DFT results

[PET-MAD, by classical dynamics] F7 La1 Ni1 in #4, element: F, temperature: 800, vacancies: 0 (remark: an upper limit): log₁₀ of the fluorine tracer diffusion coefficient D* (or its upper limit) in the pristine crystal at 800 K, from MD with a universal interatomic potential = -7.35 cm²/s, log₁₀ σ_ion of F (value or upper limit, 800 K, perfect crystal, uMLIP-MD) = -2.24 S/cm
[PET-MAD, by classical dynamics] K2HfF6 in P-3m1, element: F, temperature: 800, vacancies: 0 (remark: an upper limit): log₁₀ of the fluorine tracer diffusion coefficient D* (or its upper limit) in the pristine crystal at 800 K, from MD with a universal interatomic potential = -8.03 cm²/s, log₁₀ σ_ion of F (value or upper limit, 800 K, perfect crystal, uMLIP-MD) = -3.08 S/cm
[PET-MAD, by classical dynamics] cubic Cs3AlF6, element: F, temperature: 800, vacancies: 0 (remark: an upper limit): log₁₀ of the fluorine tracer diffusion coefficient D* (or its upper limit) in the pristine crystal at 800 K, from MD with a universal interatomic potential = -8.22 cm²/s, log₁₀ σ_ion of F (value or upper limit, 800 K, perfect crystal, uMLIP-MD) = -3.40 S/cm
[PET-MAD, by classical dynamics] perovskite KZnF3 in Pm-3m, element: F, temperature: 800, vacancies: 0 (remark: an upper limit): log₁₀ of the fluorine tracer diffusion coefficient D* (or its upper limit) in the pristine crystal at 800 K, from MD with a universal interatomic potential = -8.29 cm²/s, log₁₀ σ_ion of F (value or upper limit, 800 K, perfect crystal, uMLIP-MD) = -3.29 S/cm
[PET-MAD, by classical dynamics] Ba1 F6 Hg1 Rb2 in #14, element: F, temperature: 800, vacancies: 0: log₁₀ of the fluorine tracer diffusion coefficient D* (or its upper limit) in the pristine crystal at 800 K, from MD with a universal interatomic potential = -5.65 cm²/s, log₁₀ σ_ion of F (value or upper limit, 800 K, perfect crystal, uMLIP-MD) = -0.83 S/cm, Ea for F diffusion (perfect crystal, uMLIP-MD) = 0.38 eV
[PET-MAD, by classical dynamics] F7 Ga1 Pb2 in #2, element: F, temperature: 800, vacancies: 0 (remark: an upper limit): log₁₀ of the fluorine tracer diffusion coefficient D* (or its upper limit) in the pristine crystal at 800 K, from MD with a universal interatomic potential = -6.47 cm²/s, log₁₀ σ_ion of F (value or upper limit, 800 K, perfect crystal, uMLIP-MD) = -1.36 S/cm
[PET-MAD, by classical dynamics] Ba1 F3 Rb1 in #62, element: F, temperature: 800, vacancies: 0 (remark: an upper limit): log₁₀ of the fluorine tracer diffusion coefficient D* (or its upper limit) in the pristine crystal at 800 K, from MD with a universal interatomic potential = -5.82 cm²/s, log₁₀ σ_ion of F (value or upper limit, 800 K, perfect crystal, uMLIP-MD) = -0.92 S/cm
[PET-MAD, by classical dynamics] Ba1 F7 Pa1 in #11, element: F, temperature: 800, vacancies: 0: log₁₀ of the fluorine tracer diffusion coefficient D* (or its upper limit) in the pristine crystal at 800 K, from MD with a universal interatomic potential = -5.19 cm²/s, log₁₀ σ_ion of F (value or upper limit, 800 K, perfect crystal, uMLIP-MD) = -0.44 S/cm, Ea for F diffusion (perfect crystal, uMLIP-MD) = 0.17 eV